Calculated properties

With HSE06, we obtain for the Pt$_\text{Hf}$ defect in HfO$_4$Zr (space group Pc) (polar orthorhombic phase, Hf and Zr in alternate (001) planes, charge -3, spin 1/2, about C1 symmetry, nucleus: O with 2 Zr at 2.08 to 2.13 Å and 1 Hf at 2.14 Å, 2.71 Å from the atom with the most spin) (remark: this charge is never the stable one) an isotropic hyperfine interaction with the oxygen-17 nucleus of -9.04 MHz, an A$_{dip}$(¹⁷O) (A∥ = A$_{iso}$ + 2A_dip) of -1.26 MHz, an eQV_zz/h at the ¹⁷O nucleus of -1.40 MHz, a quadrupole asymmetry parameter of 0.86, a site spin magnetisation (Voronoi-cell integration) of 0.011 electrons and a s-projected spin magnetization within the atom's PAW sphere of 0.001 electrons.

Calculations on an In atom (neighbours O at 2.13, 2.13, 2.16, 2.16, 2.29 and 2.43 Å; nearest metal Ga at 3.02 Å; 3.85 Å from the defect) at an O vacancy (charge +1; the missing O was bonded to 2 In and 1 Ga; nearest metals In at 2.0 Å, Ga at 2.0 Å, In at 2.0 Å, In at 3.5 Å and In at 3.9 Å) in a-InGaO (In:Ga = 2:1) with HSE06 on r²SCAN geometries (remark: a learned potential made the glass; the structure isn't a minimum in HSE06; it may ionize in a larger cell; this form is never the stable one in HSE06) yield a s-projected atomic spin population (PAW sphere) of 0.004 electrons, a p spin population ρ$_p$ inside the atom's PAW sphere of 0.000 electrons and a d-orbital spin population in the atom's PAW sphere of 0.001 electrons.

Calculations on the elementary step AlH(CH$_3$)$_2$* → AlH(CH$_3$)* + CH$_3$* on the Al-terminated θ-CuAl$_2$(001) slab bearing 2.2 OCH(CH3)CH2N(CH3)2 groups per nm² (1.83 nm² cell, dmap: 1-dimethylamino-2-propoxide) with harmonic transition-state theory on optB88-vdW//rev-vdW-DF2 (remark: the same calculation in rev-vdW-DF2 missed its lab check on clean surfaces' barriers; the surface itself rearranges; the layer rearranges into a higher form than its reference, and a lower one may exist) yield a base-10 logarithm of the per-site reverse rate constant in s⁻¹ at 300 °C and unit coverages of 5.0 and a log10 of the reactive uptake coefficient at 300 °C, excluding site blocking by the layer of -0.7.

With PBE0-D3(BJ)//ωB97X-D3(BJ), we obtain for the gas-phase dissociative electron attachment e⁻ + MgCl(NiPr2) → Mg(NiPr2)⁻ + Cl (remark: not checked against measurements) an E$_{th}$ (thermochemical, 0 K) of 3.86 eV.

Calculations on the reaction H$_2$* + I* -> HI* + H* on aluminum/scandium-terminated Al$_3$Sc(111) precovered with 6.0 I/nm² (supercell area of 1.16 nm²) with harmonic transition-state theory on r²SCAN+rVV10//rev-vdW-DF2 (remark: the same calculation in rev-vdW-DF2 missed its lab check on clean surfaces' barriers; the barrier may be too high, as the path starts above the reactants' lowest state) yield a log10 of the forward rate coefficient in s⁻¹ per surface site at 200 °C, for unit coverages of the reactants of -1.4, a log10 of the forward rate coefficient in s⁻¹ per surface site at 300 °C, for unit coverages of the reactants of 0.5, a log10 of the forward rate coefficient in s⁻¹ per surface site at 400 °C, for unit coverages of the reactants of 1.7 and a base-10 logarithm of the per-site reverse rate constant in s⁻¹ at 300 °C and unit coverages of 8.5.

Calculations on a single Bi atom adsorbed on the pristine β-Si$_3$N$_4$(0001) surface (without surface reaction) with PBEsol (remark: the same calculation in r2SCAN+rVV10 missed its lab check; the surface is metastable, as it has a lower form) yield an energy gain on adsorption of an isolated atom, E(slab) + E(free atom) − E(adatom/slab) of 3.08 eV.

Calculations on the Cr$_\text{Sn}$ defect in cassiterite (O$_2$Sn) (neutral charge state, spin moment 2 μ$_B$, defect density 1×10²⁰ cm⁻³, orientationally averaged) with r²SCAN + T-matrix and Boltzmann transport (remark: this method missed its lab check; leaves out scattering by the defect's spin or reorientation) yield a phononic thermal conductivity k$_{ph}$ at 200 K of 60.3 W m⁻¹ K⁻¹, a phononic thermal conductivity k$_{ph}$ at 400 K of 28.9 W m⁻¹ K⁻¹ and a phononic thermal conductivity k$_{ph}$ at 600 K of 19.0 W m⁻¹ K⁻¹.

With HSE06, we obtain for interstitial O near the interface of HfO2 on Ge(001) (0.5 Å into the Ge from interface 1, the upper (001) face of Ge against HfO2, bonded to 2 Ge at charge +2, bonded to 1 Ge + 1 Hf at charge -2) (remark: one site in one model; one charge is only metastable; includes a wider rearrangement of the stack; the defect moves or rebonds away from this site; not converged with the cell's size; its depth differs with its charge; this method missed its lab check; includes rebonding) a mass-weighted displacement ΔQ between charge states 0 and -1 of 29.6 amu^½ Å.

With HISS, we obtain for Ge$_\text{Al}$-V$_\text{N}$ in AlN (total spin moment of 0 μB in the -2 charge state and 1 μB in the -3 charge state) (remark: this method missed its lab check) a triple acceptor level (2-/3-) above E$_v$ of 5.21 eV and a triple acceptor level (2-/3-) below E$_c$ of 1.40 eV.

Calculations on Cu on Zn's site next to In on Zn's site in wurtzite ZnO (space group P63mc) (in its lowest form at each charge) with HSEsol (remark: its two charges lie on unlike sites or axes; not checked against measurements) yield a donor level (+/0) above E$_v$ of 2.23 eV, a pressure coefficient of ε(+1/0) − E$_V$ of -2 meV/GPa and a linear pressure coefficient of E$_{CBM}$ − ε(+1/0) of 17 meV/GPa.

With r2SCAN, we obtain for an O atom (bonded to 1 In, 1 Ga and 2 Zn; 3.04 Å from the defect) at an O vacancy (charge +2; the missing O was bonded to 2 In and 2 Zn; nearest metals Zn at 2.1 Å, In at 2.2 Å, In at 2.3 Å, Zn at 2.5 Å and Ga at 2.7 Å) in amorphous InGaZnO$_4$ cooled from the melt at 3 K/ps (remark: not checked against measurements; a learned potential made the glass; includes a lasting rearrangement of the glass; without the cell's charged background, about 0.2 eV higher per unit of positive charge; with the core hole its sign may differ) an O 1s binding energy shift in the initial-state approximation, relative to the O mean in the pristine film of 0.63 eV and an initial-state ΔBE(O 1s) vs. the same atom without the defect of -0.01 eV.

With rev-vdW-DF2, we obtain for CH$_3$OH(ads) → CH$_3$(ads) + OH(ads) on NiAl(100) with Al termination (remark: not checked against measurements) an energy change of the surface reaction, each species adsorbed on its own of -2.28 eV.

Calculations on a surface Al atom (bonded to F and 3 O; 1.5 Å below the adsorbate-free surface's top heavy atom) beside reacted SiHCl3 (split into Cl2HSi (on O) and Cl (on Al)) on F/a-Al$_2$O$_3$ at 7.2 F atoms nm⁻² (adsorbed at a surface density of 0.90 × 10¹⁴ per cm²) with r²SCAN+rVV10 (remark: one small patch, and a learned potential made the glass; the surface is metastable, as it has a lower form; other products may be lower) yield an aluminum–fluorine bond length of 1.65 angstrom, a distance from Al to its nearest bonded O neighbour of 1.73 angstrom and a largest bonded Al–O distance of 1.88 angstrom.

Calculations on the reaction AlCl3(g) + NH2* → NH(AlCl2)* + HCl(g) (exchange with a surface group; the two bonds swap partners) at a surface In atom on InN (10$\bar{1}$0) surface, otherwise clean (H* on an N next to the site, 1.61 nm² cell) with r²SCAN+rVV10 (remark: not checked against measurements; other bonds change too; the surface rearranged as it relaxed) yield a net reaction energy including product desorption, from separated reactants to separated products of -1.55 eV, an energy change from separated reactants to products still adsorbed on the surface of -2.48 eV and an E$_{des}$ (product) of 0.93 eV.

Calculations on vacancy-mediated La diffusion in B$_2$Hf (space group P6/mmm) (Hf-site species + V_Hf pair, chemical-potential range cut off by elemental precipitation or spontaneous vacancies, stability against other compounds not imposed) with RPBE on r²SCAN geometries (remark: the same calculation in r2SCAN missed its lab check; may not be converged with the cell's size; diffusion in real samples may be far faster) yield a diffusion activation energy at the equilibrium vacancy concentration under Hf-rich conditions of 10.41 eV and a diffusion activation energy at the equilibrium vacancy concentration under B-rich conditions of 7.48 eV.

With r²SCAN+rVV10//rev-vdW-DF2, we obtain for CH$_3$O on Me-amd-precovered Rh(111) (2.5 Me-amd/nm²) (1.57 nm² cell, Me-amd: N,N'-dimethylacetamidinate) (remark: the same calculation in rev-vdW-DF2 missed its lab check on clean surfaces; the slab's lower magnetic state isn't used) a formation energy relative to CH$_4$(g), H$_2$O(g) and H$_2$(g) of 0.88 eV.